BiSb2Te3 (No. 164) | r²SCAN+rVV10 | shear modulus G 21 GPa | Young's modulus of elasticity 52 GPa
Al2Fe3Si4 (114) surface (No. 63), NM calculation | r2SCAN | γ_surf 2.0 J/m^2
W5Nb4Ta12NaTe2 (No. 123) | r²SCAN, for its lowest face | E_surf 0.29 J/m^2 | work function 1.94 eV
Sn2Hf4N3 (No. 164) | r2SCAN | D_calc 11.98 g/cm³ | atomisation energy per atom 6.42 eV atom⁻¹ | D(EF) 0.369 per eV per atom
KBa23Bi15O64S (No. 160) | r2SCAN | D_calc 6.42 g/cm³ | signed distance to the hull of all other phases (positive above) 98 meV atom⁻¹ | atomisation energy per atom 4.50 eV atom⁻¹
Re2Mo3Ba3Cs2O20 (No. 82) | r2SCAN | area fraction of the dominant facet family in the Wulff shape 72 % | ECS flatness 5.68 | elongation of the crystal's equilibrium form 1 | E_form (5 nm NP) -2.419 eV atom⁻¹
BaSn(BO3)2 (R-3), (10-14) surface | r2SCAN | γ_surf 0.8 J/m^2
Nb4Cu4LiCs10AsTe20 (No. 5) | r²SCAN+rVV10 | D_calc 5.08 g/cm³ | atomisation energy per atom 3.46 eV atom⁻¹ | D(EF) 0.034 per eV per atom